Computed values

r²SCAN+rVV10 run on α-cristobalite SiO2(101) with 4.9 single silanols per nm², reaction O-V(NMe2)3* → O-VH(NMe2)2* + MeN=CH2 (β-hydride elimination; following O-H* + V(NMe2)4 → O-V(NMe2)3* + HNMe2; the grafted V is bonded to one O of the surface), 1.63 nm² cell (remark: not checked against measurements; the reference surface isn't in its lowest form) finished: energy needed to release the adsorbed product into the gas phase = 0.91 eV
r²SCAN+rVV10 run on β-Si₃N₄(0001) (OH: 6.0 nm⁻², NH: 6.0 nm⁻²), etch step (*N)2SiF2 + HF(g) + H2O(g) → (*N)SiF3 + *NH + H2O(g) (HF breaking the Si-N back bond, with H2O as the proton's relay; once the site has reacted with 1 HF; the site also has a dative bond to *NH2), cell area 1.50 nm² (remark: not checked against measurements; a better way to the gas may need less; the surface is metastable, as it has a lower form) finished: energy required to desorb the volatile reaction product = 0.51 eV